Crystal, Symmetry, Theory, Remark, Result
Pm-3m SrTiO3(100) on P4/nmm CaHCl(001), -, r2SCAN+rVV10, -, work per unit area to separate the interface into two free surfaces 0.579 J/m²; minimum distance across the interface d_min 2.69 angstrom; interface dipole potential 0.798 eV
Ag₂SiO₃ (010)/rhombohedral Al₂O₃ (011̄2), -, r2SCAN+rVV10, -, work per unit area to separate the interface into two free surfaces 1.54 J/m²; minimum distance across the interface d_min 1.81 angstrom; interface dipole potential 0.431 eV
MnSb (101̄1)/PrOBr (001), -, r2SCAN+rVV10, this method failed a lab check: work of separation, work per unit area to separate the interface into two free surfaces 0.384 J/m²
amorphous Al₀.₉Ti₀.₁O₁.₅₅/GaN gate stack, -, dielectric-dependent PBE0, a learned potential made the glass, calculated insulator bandgap Eg 6.97 eV
P63/mmc Mg(10-10) on F-43m BeSe(110), -, r2SCAN+rVV10 with HSE06 band edges, this method failed a lab check: a barrier's change between two metals on one substrate, n-type barrier height 1.26 eV; p-type barrier height 2.08 eV
Li deposited on CdTe (001), -, r²SCAN, -, interface energy -3.09 J/m²
In₃AsP₂(101) surface, Cc, r2SCAN+rVV10, -, surface energy per unit area 0.79 J/m²
P4/mmm FePt(101) on P42/mnm CoF2(101), -, r2SCAN+rVV10, this method failed a lab check: work of separation, work per unit area to separate the interface into two free surfaces 1.51 J/m²
vertical GeH/HfSSe heterostructure of monolayers, -, r2SCAN+rVV10 with HSE06 band edges, "unreliable, as it has next to no gap", band offset CBM(GeH) − CBM(HfSSe) 1.63 eV
Eu deposited on ZnTe (110), -, r2SCAN with HSE06 band edges, this method failed a lab check: a barrier's change between two contacts on one III–V crystal; this method failed a lab check: a barrier's change between two nitrides or other such compounds on Si or Ge, n-type barrier height 0.731 eV; p-type barrier height 1.23 eV
Ir (111)/Sr₃P₂O₈ (0001), -, r2SCAN+rVV10, -, minimum distance across the interface d_min 2.98 angstrom; interface dipole potential 2.18 eV
I4/mmm Ba4As2O(001) on Ia-3d Y3Al5O12(100), -, r2SCAN+rVV10 with HSE06 band edges, -, band offset VBM(Ba₄As₂O) − VBM(Y₃Al₅O₁₂) 3.59 eV; band offset CBM(Ba₄As₂O) − CBM(Y₃Al₅O₁₂) -1.52 eV
F-43m AlSb(110) on P42/mnm TiO2(110), -, r2SCAN+rVV10, -, work per unit area to separate the interface into two free surfaces 0.536 J/m²; minimum distance across the interface d_min 1.77 angstrom; interface dipole potential -0.559 eV
Li₂PtAl, F4̄3m, r²SCAN, -, shear modulus μ 41 GPa; E 106 GPa
P6/mmm YCu5(10-10) on I41/amd TiO2(101), -, r2SCAN+rVV10, -, minimum distance across the interface d_min 2.01 angstrom; interface dipole potential -1.55 eV
"Pca21 ZrO2(110) on Cmcm Gd3NbO7(100), fit 2", -, r2SCAN+rVV10, -, work per unit area to separate the interface into two free surfaces 2.48 J/m²; minimum distance across the interface d_min 1.93 angstrom; interface dipole potential 1.48 eV
WS₂ (0001) with an AlF₃ (0001) overlayer, -, r2SCAN+rVV10 with HSE06 band edges, -, band offset VBM(AlF₃) − VBM(WS₂) -7.97 eV; band offset CBM(AlF₃) − CBM(WS₂) 1.27 eV
Al0.875Ga0.125P/In0.125Al0.25Ga0.625P on AlP(110), -, HSE06 with spin–orbit coupling, -, band offset CBM(In₀.₁₂₅Al₀.₂₅Ga₀.₆₂₅P) − CBM(Al₀.₈₇₅Ga₀.₁₂₅P) 0.317 eV; band offset VBM(Al₀.₈₇₅Ga₀.₁₂₅P) − VBM(In₀.₁₂₅Al₀.₂₅Ga₀.₆₂₅P) -0.448 eV; calculated energy gap of Al₀.₈₇₅Ga₀.₁₂₅P 2.24 eV; calculated energy gap of In₀.₁₂₅Al₀.₂₅Ga₀.₆₂₅P 2.11 eV
R-3 Ba2BiSbO6(11-20) on I-42d CuInSe2(110), -, r2SCAN+rVV10, -, work per unit area to separate the interface into two free surfaces 0.606 J/m²; minimum distance across the interface d_min 2.02 angstrom; interface dipole potential -0.840 eV
CaMg₂N₂ (0001) with a CdSnAs₂ (101) overlayer, -, r2SCAN+rVV10 with HSE06 band edges, -, band offset VBM(CdSnAs₂) − VBM(CaMg₂N₂) 0.899 eV
MoSSe on WSe2, -, HSE06 with r2SCAN's spin-orbit shift, -, calculated energy gap of WSe₂ 1.72 eV; calculated energy gap of MoSSe 1.94 eV
I-43d Th3Sb4(110) on F-43m GaAs(110), -, r2SCAN+rVV10 with HSE06 band edges, -, band offset VBM(Th₃Sb₄) − VBM(GaAs) 0.252 eV; band offset CBM(Th₃Sb₄) − CBM(GaAs) -0.919 eV
ScAlO₃ (001)/Cs₂TeCl₆ (110), -, r2SCAN+rVV10, -, work per unit area to separate the interface into two free surfaces 0.404 J/m²; minimum distance across the interface d_min 2.55 angstrom; interface dipole potential 0.848 eV
vertical PbI₂/MoSe₂ heterostructure of monolayers, -, r2SCAN+rVV10 with HSE06 band edges, this method failed a lab check: barrier for holes, band offset VBM(MoSe₂) − VBM(PbI₂) 1.19 eV